First-principles data

HSE06 run on A-type La₂O₃, Sn(La) defect, spin state with total moment 0 μB for defect charge +1 and 1 μB for defect charge 0, metastable form of the defect at charge 0 (remark: one charge is never the lowest (negative U); one vibration describes it poorly; the host also self-traps holes; such values missed their lab check) finished: emission width at 0 K (hole capture at charge 0) = 0.41 eV
HSE06 run on α-quartz SiO₂ (space group P3₂21), P(Si)-Sn(Si) pair, spin state with total moment 1 μB for defect charge 0 and 0 μB for defect charge -1, metastable form of the defect at charge -1 (remark: such values missed their lab check) finished: emission width at 0 K (electron capture at charge 0) = 0.60 eV, emission width at 0 K (hole capture at charge -1) = 0.59 eV
DD-r2SCAN run on α-Al₂O₃, Nb(Al) defect, total spin moment of 1 μB in the +1 charge state and 2 μB in the 0 charge state (remark: such values missed their lab check) finished: emission width at 0 K (electron capture at charge +1) = 0.77 eV, emission width at 0 K (hole capture at charge 0) = 0.73 eV
HSE06 run on cubic diamond (C), Ag(C) defect, total spin moment of 1 μB in the +2 charge state and 2 μB in the +1 charge state (remark: the spin is unsure; such values missed their lab check) finished: emission width at 0 K (electron capture at charge +2) = 0.17 eV
DD-r2SCAN run on beta-Si₃N₄, P(Si)-V(N) pair, nitrogen site having 3 silicon neighbours, mean distance 1.74 Å, excess of spin-up over spin-down worth 1 μB at charge +1 and 0 μB at charge 0 (remark: one charge is never the lowest (negative U); such values missed their lab check) finished: emission width at 0 K (electron capture at charge +1) = 0.61 eV, emission width at 0 K (hole capture at charge 0) = 0.56 eV
r2SCAN run on wurtzite ZnO (space group P63mc), vacancy of O next to a vacancy of Zn, net spin 1 μB at charge +1 and 0 μB at charge 0 (remark: one charge would lose its carrier to a band; such values missed their lab check) finished: emission width at 0 K (electron capture at charge +1) = 0.30 eV
r2SCAN run on 4H-SiC (space group P63mc), Ge on Si's site next to a vacancy of C, on the hexagonal site of Si and the quasi-cubic site of C, net spin 0 μB at charge 0 and 1 μB at charge -1, in a metastable form at charge -1 (remark: such values missed their lab check) finished: emission width at 0 K (hole capture at charge -1) = 0.37 eV
HSE06 run on cubic Y2O3 (space group Ia-3), Fe on Y's site, on the Y site with 6 O neighbours at a mean 2.28 Å, net spin 5 μB at charge 0 and 4 μB at charge -1 (remark: the host also self-traps holes; such values missed their lab check) finished: emission width at 0 K (hole capture at charge -1) = 0.59 eV
HISS run on BN (space group F-43m), vacancy of N, net spin 1 μB at charge +2 and 0 μB at charge +1 (remark: such values missed their lab check) finished: emission width at 0 K (electron capture at charge +2) = 0.73 eV
DD-r2SCAN run on ordered Hf₀.₅Zr₀.₅O₂ (space group Pc), Ge(Hf) defect, total spin moment of 1 μB in the -1 charge state and 0 μB in the -2 charge state (remark: one charge is never the lowest (negative U); the host also self-traps holes; such values missed their lab check) finished: emission width at 0 K (hole capture at charge -2) = 0.59 eV
HSE06 run on diamond cubic Si (space group Fd-3m), B(Si)-Te(Si) pair, total spin moment of 0 μB in the +1 charge state and 1 μB in the 0 charge state (remark: depends on the cell's size; such values missed their lab check) finished: emission width at 0 K (hole capture at charge 0) = 0.07 eV
HSE06 run on rutile SnO₂, Tc(Sn) defect, total spin moment of 2 μB in the +1 charge state and 3 μB in the 0 charge state (remark: such values missed their lab check) finished: emission width at 0 K (hole capture at charge 0) = 0.51 eV
DD-r2SCAN run on monoclinic Ga₂O₃, Mo(Ga) defect, Ga site surrounded by 4 O atoms averaging 1.84 Å away, m_tot(q = +3) = 0 μB, m_tot(q = +2) = 1 μB, q = +2 not in its ground-state configuration (remark: the host also self-traps holes; such values missed their lab check) finished: emission width at 0 K (hole capture at charge +2) = 0.54 eV
HSE06 run on monoclinic ZrO₂, Pd(Zr) defect, total spin moment of 0 μB in the 0 charge state and 1 μB in the -1 charge state (remark: the host also self-traps holes; such values missed their lab check) finished: emission width at 0 K (hole capture at charge -1) = 0.57 eV
HSE06 run on wurtzite GaN (space group P6₃mc), P(N)-Hᵢ pair, spin state with total moment 1 μB for defect charge 0 and 0 μB for defect charge -1, metastable form of the defect at charge 0 (remark: one charge is never the lowest (negative U); such values missed their lab check) finished: emission width at 0 K (hole capture at charge -1) = 0.37 eV
DD-r2SCAN run on ferroelectric orthorhombic HfO₂, C(O) defect, O site surrounded by 4 Hf atoms averaging 2.18 Å away, m_tot(q = +6) = 0 μB, m_tot(q = +5) = 1 μB, q = +5 not in its ground-state configuration (remark: it has rearranged away from the named sites; one charge is never the lowest (negative U); an unsure charge correction; a lower structure may be missing; such values missed their lab check) finished: emission width at 0 K (electron capture at charge +6) = 0.46 eV, emission width at 0 K (hole capture at charge +5) = 0.55 eV
r2SCAN run on rutile (TiO₂), Os(Ti) defect, total spin moment of 1 μB in the +3 charge state and 2 μB in the +2 charge state (remark: depends on the cell's size; such values missed their lab check) finished: emission width at 0 K (electron capture at charge +3) = 0.46 eV
HISS run on zinc-blende AlAs (space group F-43m), vacancy of As, net spin 1 μB at charge +2 and 0 μB at charge +1 (remark: one charge is never the lowest (negative U); such values missed their lab check) finished: emission width at 0 K (electron capture at charge +2) = 0.23 eV